DFT results

gaseous Ru(OH)ClF4 by ωB97M-V//ωB97X-D3(BJ) (remark: spin-contaminated) -> ground-state spin multiplicity 3